Simulation summary

| Compound | System | Method | Magnetic moment within the O's atomic spheres (at 5.07 fs) [μB] | Magnetic moment within the O's atomic spheres (at 10.37 fs) [μB] | Magnetic moment within the O's atomic spheres (at 15.19 fs) [μB] | Magnetic moment within the O's atomic spheres (at 21.84 fs) [μB] | Magnetic moment within the O's atomic spheres (at 29.98 fs) [μB] | Magnetic moment within the O's atomic spheres (at 38.12 fs) [μB] |
|---|---|---|---|---|---|---|---|---|
| initially bare TiN(100), then modified (N replaced by O: 5.6 per nm²) | recoil ejection of O from the surface, one trajectory with 9.549 eV imparted along the outward normal to O lying 0.16 Å below the uppermost atom and held to the surface by 5 O-Ti bonds, 0.71 nm² surface cell at 0 K | r2SCAN molecular dynamics | 0.00 | 0.00 | 0.00 | 0.00 | 0.80 | 0.96 |